DFT results

CsSrAsSe₄ (P2₁), (011) surface plane by r2SCAN+rVV10 -> surface energy γ 0.26 J m⁻²
Fe₇Ga₄Al₂₀ (Pm3̄), (100) surface plane, without spin polarization by r2SCAN -> surface energy γ 1.57 J m⁻²
FePtSb₅As (C2/m), (010) surface plane, without spin polarization by r2SCAN -> surface energy γ 0.82 J m⁻²
MgHfO₂ (P6₃/mmc), (101̄0) surface plane by PBEsol -> surface energy γ 1.56 J m⁻²
ZnRuO₄ (P2/c), (101) surface plane by r2SCAN -> surface energy γ 0.67 J m⁻²
C54 niobium disilicide, (101) surface plane by r2SCAN -> surface energy γ 1.82 J m⁻²
BaSnS (P4/nmm), (001) surface plane by r2SCAN+rVV10 -> surface energy γ 0.20 J m⁻²
ReOsAl (I4mm), (001) surface plane by r2SCAN -> surface energy γ 2.65 J m⁻²
Ga₂AlP₃ (Pmma), (100) surface plane by r2SCAN -> surface energy γ 0.52 J m⁻²
Cs2RbAsTe3 (C2/c), (021) surface by r2SCAN+rVV10 -> surface energy γ 0.30 J m⁻²
MoTc₄Si₃ (I4/mcm), (112) surface plane by r2SCAN -> surface energy γ 2.35 J m⁻²
Mg₄Hg₂CdGa (I4/mcm), (211) surface plane by r2SCAN -> surface energy γ 0.67 J m⁻²
Rb4Hf4Ge3O16 (R3m), (01-12) surface by r2SCAN (remark: perhaps lowered by a distortion) -> surface energy γ 0.78 J m⁻²
MgAuZn2 (F-43m), (211) surface by r2SCAN -> surface energy γ 0.82 J m⁻²
KNaNbOF5 (Pna21), (310) surface by r2SCAN (remark: perhaps lowered by a distortion) -> surface energy γ 0.33 J m⁻²
KHg₂AlTe₄ (C222₁), (100) surface plane by r2SCAN -> surface energy γ 0.24 J m⁻²
ordered InAs₀.₂₅P₀.₇₅ (Pmn2₁), (210) surface plane by r2SCAN+rVV10 -> surface energy γ 0.71 J m⁻²
NiPtS₂ (P4₂/m), (101) surface plane, without spin polarization by r2SCAN -> surface energy γ 0.92 J m⁻²
NiCuAl₂ (Fm3̄m), (211) surface plane, without spin polarization by r2SCAN -> surface energy γ 1.82 J m⁻²
chalcopyrite BeGeAs₂, (100) surface plane by r2SCAN+rVV10 -> surface energy γ 1.13 J m⁻²
ScIn₄S₇ (C2/m), (203) surface plane by r2SCAN+rVV10 -> surface energy γ 0.46 J m⁻²
Hf₂O (P3̄m1), (0001) surface plane by PBEsol -> surface energy γ 1.24 J m⁻²
HgSnS (P21/m), (10-1) surface by r2SCAN+rVV10 -> surface energy γ 0.23 J m⁻²
BePtS (Pca2₁), (120) surface plane by r2SCAN (remark: perhaps lowered by a distortion) -> surface energy γ 0.27 J m⁻²